{"compound": "LaMnBiO6", "space_group": "P312", "method": "PBEsol+SOC", "remark": "not the ground state", "max. atomic spin moment ms [Bohr magnetons]": 2.647, "maximum absolute m_orb over all atomic sites [Bohr magnetons]": 0.025}